- Ta3V2CN4 (P-6m2): r2SCAN meta-GGA formation energy from the elements -1.09 eV per atom